Computed values

orthorhombic calcium metatantalate; HSE06; computed minimum direct band gap 5.15 eV
tetragonal Cd$_{2}$ZnTe$_{2}$Se (I$\bar{4}$m2); r²SCAN+rVV10; E$_{form}$ -0.58 eV per atom
calcite-type aluminum orthoborate (R$\bar{3}$c), (10$\bar{1}$4) face; r²SCAN+rVV10; ionization potential 7.85 eV
monoclinic Mg$_{5}$ZnO$_{6}$ (C2/m); DD-RSH-CAM with spin-orbit coupling; computed DD-RSH-CAM minimum direct gap minus fundamental gap 0.24 eV
Zr3Ru4In (R-3m); anisotropic Eliashberg theory in r²SCAN; anisotropic Eliashberg Tc with the r2SCAN functional (incl. SOC correction, if any) 0.0 K
tetragonal pentaniobium trisilicide (I4/mcm); r²SCAN; G-modulus 113 GPa; Young's modulus 285 GPa [experimental value: Young's modulus 330 GPa]
orthorhombic CoRhAs (Pnma), (1 0 1) face; r²SCAN; E$_{vac}$ − E$_{F}$ 4.85 eV
orthorhombic ZrNb$_{2}$C$_{3}$ (Immm), (0 1 0) face; r²SCAN; surface energy γ 1.60 J/m²